Simulation summary

HfO2 [Pca21], Ti on Hf's site next to a vacancy of O, charge +1, spin 1/2, on the O site with 4 Hf at a mean 2.18 Å, about C1 symmetry, nucleus: O with 1 Ti at 1.91 Å and 2 Hf at 2.12 to 2.13 Å, 1.91 Å from the atom with the most spin; HSE06 (remark: the electron may be partly the host's own); principal component of A(¹⁷O) with the smallest absolute value: 2.89 MHz; intermediate-magnitude principal value of the ¹⁷O hyperfine tensor: 4.72 MHz; largest-magnitude principal value of the ¹⁷O hyperfine tensor: 5.99 MHz; core correction A1c to the ¹⁷O Fermi-contact hyperfine coupling: -1.38 MHz